crystal  symmetry  system  theory  resistivity times mean free path, ρλ (along c) [10⁻¹⁶ Ω m²]
AlIn2NSb2  P3m1, #156  under 2 GPa pressure  PBEsol  89.97